Calculated properties

With a collision-limit estimate on ωB97M-V//PBE0-D3(BJ), we obtain for the gas-phase reaction MnCp(CO)2(CNMe) → MnCp(CO)(CNMe) + CO (CNMe: methyl isocyanide) (remark: not checked against measurements; unsure, as CCSD(T) disagrees) an upper-limit estimate of log10(k_∞ / s⁻¹) at T = 200 °C of 1.3, an upper-limit estimate of log10(k_∞ / s⁻¹) at T = 300 °C of 4.5 and an upper-limit estimate of log10(k_∞ / s⁻¹) at T = 400 °C of 6.8. With a collision-limit estimate on ωB97M-V//PBE0-D3(BJ), we obtain for the gas-phase reaction La(OEt)3 → La(OEt)2 + OEt (remark: not checked against measurements) an upper-limit estimate of log10(k_∞ / s⁻¹) at T = 200 °C of -30.8, an upper-limit estimate of log10(k_∞ / s⁻¹) at T = 300 °C of -22.1 and an upper-limit estimate of log10(k_∞ / s⁻¹) at T = 400 °C of -16.0. With a collision-limit estimate on ωB97M(2)//PBE0-D3(BJ), we obtain for the gas-phase reaction BBr3(PH3) → BBr3 + PH3 (remark: not checked against measurements) an upper-limit estimate of log10(k_∞ / s⁻¹) at T = 200 °C of 12.8. With a collision-limit estimate on CCSD(T)//PBE0-D3(BJ), we obtain for the gas-phase reaction Co(acac)(C4H6) → Co(acac) + butadiene (C4H6: butadiene, acac: acetylacetonato) (remark: not checked against measurements; a ground state's spin is unsure; a large T1 diagnostic; the program warned about an electronic state) an upper-limit estimate of log10(k_∞ / s⁻¹) at T = 200 °C of -8.3, an upper-limit estimate of log10(k_∞ / s⁻¹) at T = 300 °C of -3.5 and an upper-limit estimate of log10(k_∞ / s⁻¹) at T = 400 °C of -0.1. Calculations on the gas-phase reaction Al(GeH3)Cl2 → AlCl2 + GeH3 with a collision-limit estimate on r²SCAN-D4//PBE0-D3(BJ) (remark: not checked against measurements) yield an upper-limit estimate of log10(k_∞ / s⁻¹) at T = 200 °C of -12.6, an upper-limit estimate of log10(k_∞ / s⁻¹) at T = 300 °C of -7.5 and an upper-limit estimate of log10(k_∞ / s⁻¹) at T = 400 °C of -3.8. With a collision-limit estimate on ωB97M(2)//PBE0-D3(BJ), we obtain for the gas-phase reaction RuO3 → RuO2 + O (remark: not checked against measurements) an upper-limit estimate of log10(k_∞ / s⁻¹) at T = 200 °C of -32.0, an upper-limit estimate of log10(k_∞ / s⁻¹) at T = 300 °C of -23.4 and an upper-limit estimate of log10(k_∞ / s⁻¹) at T = 400 °C of -17.3. With a collision-limit estimate on ωB97M(2)//PBE0-D3(BJ), we obtain for the gas-phase reaction GaBr3(NH3) → GaBr3 + NH3 (remark: not checked against measurements) an upper-limit estimate of log10(k_∞ / s⁻¹) at T = 200 °C of 3.8, an upper-limit estimate of log10(k_∞ / s⁻¹) at T = 300 °C of 6.1 and an upper-limit estimate of log10(k_∞ / s⁻¹) at T = 400 °C of 7.7. Calculations on the gas-phase reaction [Sc(iBu)3]2 → 2 Sc(iBu)3 with a collision-limit estimate on ωB97M-V//PBE0-D3(BJ) (remark: not checked against measurements) yield an upper-limit estimate of log10(k_∞ / s⁻¹) at T = 200 °C of 0.0, an upper-limit estimate of log10(k_∞ / s⁻¹) at T = 300 °C of 3.8 and an upper-limit estimate of log10(k_∞ / s⁻¹) at T = 400 °C of 6.4. Calculations on the gas-phase reaction AlH2(OiPr) → AlH(OiPr) + H with a collision-limit estimate on ωB97M-V//PBE0-D3(BJ) (remark: not checked against measurements) yield an upper-limit estimate of log10(k_∞ / s⁻¹) at T = 200 °C of -23.0, an upper-limit estimate of log10(k_∞ / s⁻¹) at T = 300 °C of -16.1 and an upper-limit estimate of log10(k_∞ / s⁻¹) at T = 400 °C of -11.2. With a collision-limit estimate on ωB97M(2)//PBE0-D3(BJ), we obtain for the gas-phase reaction SiMe3(CF3) → SiMe2(CF3) + Me (remark: not checked against measurements) an upper-limit estimate of log10(k_∞ / s⁻¹) at T = 200 °C of -25.0, an upper-limit estimate of log10(k_∞ / s⁻¹) at T = 300 °C of -17.3 and an upper-limit estimate of log10(k_∞ / s⁻¹) at T = 400 °C of -11.9. Calculations on the gas-phase reaction WMeCl5 → WCl5 + Me with a collision-limit estimate on ωB97M-V//PBE0-D3(BJ) (remark: not checked against measurements; spin-orbit coupling is treated only roughly) yield an upper-limit estimate of log10(k_∞ / s⁻¹) at T = 200 °C of 8.6, an upper-limit estimate of log10(k_∞ / s⁻¹) at T = 300 °C of 10.2 and an upper-limit estimate of log10(k_∞ / s⁻¹) at T = 400 °C of 11.3. Calculations on the gas-phase reaction TaBr2 → TaBr + Br with a collision-limit estimate on ωB97M(2)//PBE0-D3(BJ) (remark: not checked against measurements; a ground state's spin is unsure; spin-orbit coupling is treated only roughly) yield an upper-limit estimate of log10(k_∞ / s⁻¹) at T = 200 °C of -35.6, an upper-limit estimate of log10(k_∞ / s⁻¹) at T = 300 °C of -26.6 and an upper-limit estimate of log10(k_∞ / s⁻¹) at T = 400 °C of -20.2. Calculations on the gas-phase reaction SnMe3(NEtMe) → SnMe2(NEtMe) + Me with a collision-limit estimate on ωB97M(2)//PBE0-D3(BJ) (remark: not checked against measurements) yield an upper-limit estimate of log10(k_∞ / s⁻¹) at T = 200 °C of -12.8, an upper-limit estimate of log10(k_∞ / s⁻¹) at T = 300 °C of -7.3 and an upper-limit estimate of log10(k_∞ / s⁻¹) at T = 400 °C of -3.5. With a collision-limit estimate on ωB97M-V//PBE0-D3(BJ), we obtain for the gas-phase reaction GeMe3(NCO) → GeMe3 + NCO (remark: not checked against measurements) an upper-limit estimate of log10(k_∞ / s⁻¹) at T = 200 °C of -30.4, an upper-limit estimate of log10(k_∞ / s⁻¹) at T = 300 °C of -21.9 and an upper-limit estimate of log10(k_∞ / s⁻¹) at T = 400 °C of -16.0. With a collision-limit estimate on PBE0-D3(BJ), we obtain for the gas-phase reaction GaMe2(SMe) → GaMe2 + SMe (remark: not checked against measurements) an upper-limit estimate of log10(k_∞ / s⁻¹) at T = 200 °C of -19.2, an upper-limit estimate of log10(k_∞ / s⁻¹) at T = 300 °C of -12.6 and an upper-limit estimate of log10(k_∞ / s⁻¹) at T = 400 °C of -8.0. With a collision-limit estimate on ωB97M(2)//PBE0-D3(BJ), we obtain for the gas-phase reaction Ge(GeH3)Cl3 → GeCl3 + GeH3 (remark: not checked against measurements) an upper-limit estimate of log10(k_∞ / s⁻¹) at T = 200 °C of -13.1, an upper-limit estimate of log10(k_∞ / s⁻¹) at T = 300 °C of -7.6 and an upper-limit estimate of log10(k_∞ / s⁻¹) at T = 400 °C of -3.7. Calculations on the gas-phase reaction BiH3 → BiH2 + H with a collision-limit estimate on PBE0-D3(BJ) (remark: not checked against measurements) yield an upper-limit estimate of log10(k_∞ / s⁻¹) at T = 200 °C of -9.7, an upper-limit estimate of log10(k_∞ / s⁻¹) at T = 300 °C of -5.1 and an upper-limit estimate of log10(k_∞ / s⁻¹) at T = 400 °C of -1.8. Calculations on the gas-phase reaction [GaH2Br]2 → 2 GaH2Br with a collision-limit estimate on ωB97M(2)//PBE0-D3(BJ) (remark: not checked against measurements) yield an upper-limit estimate of log10(k_∞ / s⁻¹) at T = 200 °C of 6.8, an upper-limit estimate of log10(k_∞ / s⁻¹) at T = 300 °C of 8.7 and an upper-limit estimate of log10(k_∞ / s⁻¹) at T = 400 °C of 10.1. With a collision-limit estimate on ωB97M(2)//PBE0-D3(BJ), we obtain for the gas-phase reaction Rh(acac)(C4H6) → Rh(C4H6) + acac (C4H6: butadiene, acac: acetylacetonato) (remark: not checked against measurements) an upper-limit estimate of log10(k_∞ / s⁻¹) at T = 200 °C of -28.5, an upper-limit estimate of log10(k_∞ / s⁻¹) at T = 300 °C of -19.8 and an upper-limit estimate of log10(k_∞ / s⁻¹) at T = 400 °C of -13.6. With a collision-limit estimate on r²SCAN-D4//PBE0-D3(BJ), we obtain for the gas-phase reaction Mo(OMe)4 → Mo(OMe)3 + OMe (remark: not checked against measurements; a ground state's spin is unsure) an upper-limit estimate of log10(k_∞ / s⁻¹) at T = 200 °C of -13.6, an upper-limit estimate of log10(k_∞ / s⁻¹) at T = 300 °C of -7.8 and an upper-limit estimate of log10(k_∞ / s⁻¹) at T = 400 °C of -3.7. Calculations on the gas-phase reaction AlMeCl2(PMe3) → AlMeCl2 + PMe3 with a collision-limit estimate on ωB97M-V//PBE0-D3(BJ) (remark: not checked against measurements) yield an upper-limit estimate of log10(k_∞ / s⁻¹) at T = 200 °C of 4.8, an upper-limit estimate of log10(k_∞ / s⁻¹) at T = 300 °C of 7.1 and an upper-limit estimate of log10(k_∞ / s⁻¹) at T = 400 °C of 8.8. Calculations on the gas-phase reaction CdF2 → CdF + F with a collision-limit estimate on r²SCAN-D4//PBE0-D3(BJ) (remark: not checked against measurements) yield an upper-limit estimate of log10(k_∞ / s⁻¹) at T = 200 °C of -30.1, an upper-limit estimate of log10(k_∞ / s⁻¹) at T = 300 °C of -21.9 and an upper-limit estimate of log10(k_∞ / s⁻¹) at T = 400 °C of -16.1. With a collision-limit estimate on ωB97M(2)//PBE0-D3(BJ), we obtain for the gas-phase reaction NbF4(NCO) → NbF4 + NCO (remark: not checked against measurements) an upper-limit estimate of log10(k_∞ / s⁻¹) at T = 200 °C of -22.9, an upper-limit estimate of log10(k_∞ / s⁻¹) at T = 300 °C of -15.6 and an upper-limit estimate of log10(k_∞ / s⁻¹) at T = 400 °C of -10.4. Calculations on the gas-phase reaction Ga(allyl) → Ga + allyl with a collision-limit estimate on ωB97M-V//PBE0-D3(BJ) (remark: not checked against measurements) yield an upper-limit estimate of log10(k_∞ / s⁻¹) at T = 200 °C of -8.0, an upper-limit estimate of log10(k_∞ / s⁻¹) at T = 300 °C of -3.8 and an upper-limit estimate of log10(k_∞ / s⁻¹) at T = 400 °C of -0.8. Calculations on the gas-phase reaction [AlMe2(NEtMe)]2 → 2 AlMe2(NEtMe) with a collision-limit estimate on CCSD(T)//PBE0-D3(BJ) (remark: not checked against measurements) yield an upper-limit estimate of log10(k_∞ / s⁻¹) at T = 200 °C of -3.6, an upper-limit estimate of log10(k_∞ / s⁻¹) at T = 300 °C of 0.7 and an upper-limit estimate of log10(k_∞ / s⁻¹) at T = 400 °C of 3.6. With a collision-limit estimate on CCSD(T)//PBE0-D3(BJ), we obtain for the gas-phase reaction PH2Me → PH2 + Me (remark: not checked against measurements) an upper-limit estimate of log10(k_∞ / s⁻¹) at T = 200 °C of -14.5, an upper-limit estimate of log10(k_∞ / s⁻¹) at T = 300 °C of -8.8 and an upper-limit estimate of log10(k_∞ / s⁻¹) at T = 400 °C of -4.9. Calculations on the gas-phase reaction GaH2(CF3) → GaH2 + CF3 with a collision-limit estimate on ωB97M(2)//PBE0-D3(BJ) (remark: not checked against measurements) yield an upper-limit estimate of log10(k_∞ / s⁻¹) at T = 200 °C of -16.9, an upper-limit estimate of log10(k_∞ / s⁻¹) at T = 300 °C of -10.9 and an upper-limit estimate of log10(k_∞ / s⁻¹) at T = 400 °C of -6.7. With a collision-limit estimate on ωB97M-V//PBE0-D3(BJ), we obtain for the gas-phase reaction Ge(OH) → Ge + OH (remark: not checked against measurements) an upper-limit estimate of log10(k_∞ / s⁻¹) at T = 200 °C of -29.4, an upper-limit estimate of log10(k_∞ / s⁻¹) at T = 300 °C of -21.5 and an upper-limit estimate of log10(k_∞ / s⁻¹) at T = 400 °C of -16.0. With a collision-limit estimate on PBE0-D3(BJ), we obtain for the gas-phase reaction InMe2(acac) → InMe(acac) + Me (acac: acetylacetonato) (remark: not checked against measurements) an upper-limit estimate of log10(k_∞ / s⁻¹) at T = 200 °C of -11.1, an upper-limit estimate of log10(k_∞ / s⁻¹) at T = 300 °C of -6.0 and an upper-limit estimate of log10(k_∞ / s⁻¹) at T = 400 °C of -2.3. Calculations on the gas-phase reaction SiCl2(OH)2 → SiCl(OH)2 + Cl with a collision-limit estimate on ωB97M-V//PBE0-D3(BJ) (remark: not checked against measurements) yield an upper-limit estimate of log10(k_∞ / s⁻¹) at T = 200 °C of -36.3, an upper-limit estimate of log10(k_∞ / s⁻¹) at T = 300 °C of -27.0 and an upper-limit estimate of log10(k_∞ / s⁻¹) at T = 400 °C of -20.4. With a collision-limit estimate on CCSD(T)//PBE0-D3(BJ), we obtain for the gas-phase reaction InMe2(NH2) → InMe2 + NH2 (remark: not checked against measurements) an upper-limit estimate of log10(k_∞ / s⁻¹) at T = 200 °C of -17.4, an upper-limit estimate of log10(k_∞ / s⁻¹) at T = 300 °C of -11.2 and an upper-limit estimate of log10(k_∞ / s⁻¹) at T = 400 °C of -6.9. Calculations on the gas-phase reaction TeMe(NCO) → TeMe + NCO with a collision-limit estimate on PBE0-D3(BJ) (remark: not checked against measurements; spin-orbit coupling is treated only roughly) yield an upper-limit estimate of log10(k_∞ / s⁻¹) at T = 200 °C of -10.2, an upper-limit estimate of log10(k_∞ / s⁻¹) at T = 300 °C of -5.4 and an upper-limit estimate of log10(k_∞ / s⁻¹) at T = 400 °C of -2.0.